Calculated properties

At the HSE06 level, a beryllium dopant on an aluminum site paired with a germanium dopant on an aluminum site in w-AlN (charge -1, spin 1/2, about Cs symmetry, nucleus: Al with 4 N at 1.86 to 1.90 Å, 3.16 Å from the atom with the most spin, mean of 2 alike) (remark: this charge is never the stable one) shows a quadrupole coupling constant C_Q(²⁷Al) of 1.83 MHz, an asymmetry of the EFG tensor of 0.52, a net unpaired spin inside the atomic Voronoi polyhedron of 0.011 electrons, a PAW-sphere s spin population of the atom of 0.001 electrons, a PAW-sphere p spin population of the atom of 0.002 electrons and a d contribution to the site's PAW-sphere spin magnetisation of 0.002 electrons.
According to PBEsol on HSE06 geometries, a carbon dopant on an aluminum site paired with a zirconium dopant on an aluminum site in corundum (Al2O3) (charge +1, spin 1/2, about C3 symmetry, nucleus: Al with 6 O at 1.82 to 2.14 Å, 3.19 Å from the atom with the most spin, mean of 3 alike) (remark: this charge is never the stable one) has a quadrupole coupling constant C_Q(²⁷Al) of 5.10 MHz and a net unpaired spin inside the atomic Voronoi polyhedron of 0.007 electrons.
At the r²SCAN on HSE06 geometries level, an aluminum dopant on a boron site paired with a nitrogen-site vacancy in hexagonal BN (at the measured lattice, charge 0, spin 1/2, about C2 symmetry, nucleus: Al with 2 N at 1.79 Å, part of the defect, 2.19 Å from the atom with the most spin) shows a quadrupole coupling constant C_Q(²⁷Al) of 32.4 MHz and a net unpaired spin inside the atomic Voronoi polyhedron of 0.116 electrons.